First-principles data

Compound & System & Functional & Remark & E$_{B}$(Si 2p3/2) (adsorbate-free surface E$_{vac}$ = 0, calibrated to one experimental line) [eV] & Si 2p3/2 binding energy shift relative to the substrate peak [eV] & Si 2p3/2 CLS in the initial-state approximation, relative to the substrate peak [eV] & Final-state contribution to the Si 2p3/2 core-level shift relative to the substrate peak [eV] \\
\hline
Si$_{0.5}$Ge$_{0.5}$(100)-p(2×2) (clean, asymmetric-dimer model) & surface Si atom (bonded to Si and Ge, and to 2 O of the adsorbate; 2.8 Å below the adsorbate-free surface's top heavy atom; one of 2 alike) beside reacted O3 (split into 3 × O (on Si)), adsorbed at an areal density of 0.82/nm² & r2SCAN ΔSCF on r2SCAN+rVV10 geometries & one random arrangement of the alloy; other products may be lower & 105.60 & 1.39 & 0.66 & 0.73 \\